First-principles data

optB88-vdW run on HfZr3Sb2 [P1] (remark: doubtful: it includes the strain energy of another functional's geometry) finished: ΔHf = -0.57 eV per atom
OFR2 run on Sr2Al3Ge [R-3m] (remark: doubtful: it includes the strain energy of another functional's geometry) finished: ΔHf = -0.36 eV per atom
rev-vdW-DF2 run on VTi3C4 [I4/mmm] (remark: doubtful: it includes the strain energy of another functional's geometry) finished: ΔHf = -0.88 eV per atom
DFT (r2SCAN) run on SrCu2Sn2 [C2/m] finished: ΔHf = -0.38 eV per atom